Crystal  Space group  Case  Theory  Remark  ⁹¹Zr Fermi contact term A_iso [MHz]
m-ZrO2  -  O vacancy next to Cl incorporated on the O sublattice (V_O–Cl_O), charge 0, spin 1/2, on the O site with 3 Zr at a mean 2.09 Å and the O site with 3 Zr at a mean 2.09 Å, about C1 symmetry, nucleus: Zr with 7 O at 2.06 to 2.25 Å, 3.36 Å from the atom with the most spin  PBEsol on HSE06 geometries  hardly checked against measurements for such a metal; much of the isotropic part may be the PAW potential's error; the isotropic part is numerically unsure by about 3 MHz; the orbital term is left out, and may be large; the isotropic part lacks core polarization  -3.78
HfZrO4  Pc  H interstitial next to Y incorporated on the Hf sublattice (H_i–Y_Hf), polar orthorhombic phase, Hf and Zr in alternate (001) planes, charge -1, spin 1/2, about C1 symmetry, nucleus: Zr with 7 O at 2.10 to 2.30 Å and 1 H at 2.57 Å, with the most spin  hybrid DFT (HSE06)  hardly checked against measurements for such a metal; this charge is never the stable one; much of the isotropic part may be the PAW potential's error; the isotropic part is numerically unsure by about 3 MHz; the orbital term is left out, and may be large; the isotropic part lacks core polarization  31.5